CsRbLi3I5 (space group Cm) by DFT-PBEsol -> mean separation ⟨d⟩ between cesium and its 7 closest neighbors 3.804 Å, mean separation ⟨d⟩ between rubidium and its 7 closest neighbors 3.706 Å